Computed values

With optB88-vdW//rev-vdW-DF2, we obtain for the reaction Ru(PhEt)(chd)* → Ru(PhEt)* + chd* on Ru(0001) precovered with 5.0 O per nm² (1.59 nm² cell, PhEt: ethylbenzene, chd: 1,3-cyclohexadiene) (remark: the same calculation in rev-vdW-DF2 missed its lab check on clean surfaces' barriers; the clean surface's value is doubtful; DFT didn't follow the whole path; it binds differently on the clean surface) a transition-state destabilization relative to the clean surface, both energies referenced to the gas (positive = less stable) of 2.17 eV.

Calculations on the reaction MoH2Cp2* → MoHCp2* + H* on Mo(110) precovered with 1.1 (Cp) per nm² (simulation cell of 1.75 nm² in the surface plane) with r²SCAN+rVV10//rev-vdW-DF2 (remark: the same calculation in rev-vdW-DF2 missed its lab check on clean surfaces' barriers; the barrier may be far too high, as the path may not begin at the reactant's lowest pose; only an estimate, as no saddle converged; the clean surface's value is doubtful) yield a transition-state destabilization relative to the clean surface, both energies referenced to the gas (positive = less stable) of 0.30 eV.